Computed values

[DFT-PBEsol] Cu5AgO2 (Cm, No. 8) (remark: doubtful: the cell and its end members may not have kept one structure): excess enthalpy over a mechanical mixture of P-31m Ag3O and P-31m Cu3O = 8.766 meV per atom